Computed values

[r²SCAN ΔSCF] amorphous In-Zn oxide (In:Zn = 1:2), In atom (with a share of the trapped electrons; neighbours O at 2.08, 2.13, 2.20 and 2.26 Å; nearest metal In at 2.82 Å; 4.81 Å from the defect) at an O vacancy holding one H (charge -1; as H on metal; the missing O was bonded to 1 In and 2 Zn; nearest metals Zn at 1.8 Å, Zn at 2.0 Å, In at 2.2 Å, In at 3.2 Å and Zn at 3.3 Å) (remark: not checked against measurements; a learned potential made the glass; it may ionize in a larger cell; metals trap two of the electrons, and in HSE06 such forms are almost never as stable as charge +1; without the cell's charged background, about 0.2 eV higher per unit of positive charge): core-level In 3d binding-energy shift (relative to its element's mean in the defect-free film) = -0.30 eV
[HSE06 ΔSCF] amorphous HfO2 on amorphous InGa3Zn2O8, In atom (bonded to 4 O at 2.06 to 2.49 Å and 1 N at 2.17 Å; bonded to the added N; 6.0 Å into the amorphous InGa3Zn2O8 from the interface) at an O vacancy with added N (charge 0; spin moment 1 μB; 6.4 Å into the amorphous InGa3Zn2O8 from the interface) in a stack (remark: atoms' shifts narrowly missed their lab check; one small model of the interface; the mean of any spin-split line): core-level In 3d binding-energy shift (relative to the same atom without the defect) = -0.15 eV
[LAK ΔSCF on r²SCAN geometries] amorphous InGaZnO₄ cooled from the melt at 270 K/ps, In atom (neighbours O at 2.00, 2.10, 2.12, 2.18 and 2.22 Å; nearest metal Ga at 3.06 Å; 2.76 Å from the defect) at interstitial H (charge +1; as a hydroxyl; nearest metals Zn at 2.5 Å, In at 2.8 Å, In at 2.8 Å, Ga at 3.0 Å and In at 3.1 Å) (remark: not checked against measurements; a learned potential made the glass; without the cell's charged background, about 0.2 eV higher per unit of positive charge): core-level In 3d binding-energy shift (relative to its element's mean in the defect-free film) = 0.26 eV
[LAK ΔSCF on r²SCAN geometries] amorphous In-Ga-Zn oxide (In:Ga:Zn = 1:3:6), In atom (with a share of the trapped electrons; neighbours O at 2.09, 2.13, 2.31 and 2.32 Å; nearest metal Zn at 2.60 Å; 4.65 Å from the defect) at interstitial H (charge -1; as a hydroxyl; nearest metals Zn at 2.4 Å, Zn at 2.5 Å, Zn at 2.6 Å, Ga at 2.6 Å and Zn at 3.0 Å) (remark: not checked against measurements; a learned potential made the glass; metals trap two of the electrons, and in HSE06 such forms are almost never as stable as charge +1; includes a lasting rearrangement of the glass; without the cell's charged background, about 0.2 eV higher per unit of positive charge): core-level In 3d binding-energy shift (relative to its element's mean in the defect-free film) = -0.71 eV
[r²SCAN ΔSCF] non-crystalline In-Zn oxide of metal composition In:Zn = 1:1, In atom (with a share of the trapped electrons; neighbours O at 2.14, 2.17, 2.28, 2.28 and 2.43 Å; nearest metal Zn at 2.78 Å; 1.8 Å from the defect) at an O vacancy (charge 0; the missing O was bonded to 2 In and 1 Zn; nearest metals In at 1.7 Å, Zn at 1.7 Å, In at 1.8 Å, Zn at 3.4 Å and Zn at 3.5 Å) (remark: not checked against measurements; a learned potential made the glass): core-level In 3d binding-energy shift (relative to its element's mean in the defect-free film) = -0.01 eV
[r²SCAN ΔSCF] amorphous In-Ga-Zn oxide (In:Ga:Zn = 3:2:1), In atom (with a share of the trapped electrons; neighbours O at 2.21, 2.25, 2.33 and 2.35 Å; nearest metal Ga at 3.17 Å; 1.75 Å from the defect) at an O vacancy (charge 0; the missing O was bonded to 2 In and 1 Ga; nearest metals In at 1.8 Å, In at 2.3 Å, Ga at 2.6 Å, Ga at 3.0 Å and Ga at 3.3 Å) (remark: not checked against measurements; a learned potential made the glass; it may ionize in a larger cell): core-level In 3d binding-energy shift (relative to its element's mean in the defect-free film) = -1.03 eV
[LAK ΔSCF on r²SCAN geometries] amorphous form of In₂O₃, In atom (neighbours O at 2.04, 2.06, 2.09 and 2.10 Å; nearest metal In at 3.29 Å; 2.84 Å from the defect) at interstitial H (charge +1; as a hydroxyl; nearest metals In at 2.7 Å, In at 2.8 Å, In at 3.1 Å, In at 3.2 Å and In at 3.2 Å) (remark: not checked against measurements; a learned potential made the glass; includes a lasting rearrangement of the glass; without the cell's charged background, about 0.2 eV higher per unit of positive charge): core-level In 3d binding-energy shift (relative to its element's mean in the defect-free film) = 0.86 eV
[HSE06 ΔSCF on r²SCAN geometries] amorphous 5:1:6 indium-gallium-zinc oxide, In atom (neighbours O at 2.12, 2.18, 2.24, 2.26 and 2.30 Å; H at 1.85 Å; nearest metal In at 3.09 Å; 1.85 Å from the defect) at an O vacancy holding one H (charge +1; as H on metal; the missing O was bonded to 3 In; nearest metals In at 2.1 Å, In at 2.3 Å, In at 2.6 Å, In at 2.9 Å and In at 3.3 Å) (remark: not checked against measurements; a learned potential made the glass; without the cell's charged background, about 0.2 eV higher per unit of positive charge): core-level In 3d binding-energy shift (relative to its element's mean in the defect-free film) = 0.13 eV